First-principles data

Experimentally, GeO2 (α, tetragonal, P42/mnm) has a density of 6.239 g/cm³ (293 K). monoclinic germanium dioxide (C2/m) was studied in DFT (r2SCAN), where its crystallographic density D$_{x}$ equals 5.908 g cm⁻³, its nearest-neighbor distance averaged over all atoms equals 1.889 Å, its lattice constant a equals 13.63 Å, its unit-cell parameter b equals 2.877 Å, its length of lattice vector c equals 4.504 Å and its conventional unit-cell parameter β equals 92.98 deg.
Within PET-OMat-S (machine-learned potential), tetragonal ordered In$_{0.8}$Ga$_{0.2}$P (I$\bar{4}$) is found to have a lowest optical phonon frequency at Γ (imaginary shown as negative) of 76.29 cm⁻¹.
Within DFT (r2SCAN), tetragonal Ti$_{3}$Ru$_{2}$Pt (P4/mmm) (lattice fixed to that of Sc$_{3}$Ru$_{2}$Pt) is found to have a density of states N(E) averaged over approximately E$_{F}$ ± 0.2 eV of 0.965 states/eV per atom.
monoclinic NbOBrI$_{2}$ (C2/m) (external pressure of 4 GPa) was studied in vdW-DF-cx, where its volume equals 25.0 Å3/atom.
Within DFT (PBEsol), trigonal Ir$_{2}$Co$_{7}$Ni (P3m1) (external pressure of 5 GPa) is found to have a dilatation ΔV/V of -1.908 %.
Within DFT (PBEsol), MgWS4 (P2/c) is found to have a volume of 20.0 Å3/atom.
tetragonal V$_{2}$MnIr$_{9}$ (P4/mmm) was studied in DFT (PBEsol) (remark: not the ground state), where its lowest optical phonon frequency at Γ (imaginary shown as negative) equals 86.61 cm⁻¹.
rhombohedral silver gallium sulfide (R$\bar{3}$m) (shear strain of +0.75% between the [11$\bar{2}$0] and [1$\bar{1}$00] directions) was studied in DFT (r2SCAN) (remark: doubtful), where its m$_{h}$* (harmonic average over directions) equals 0.581 m_0.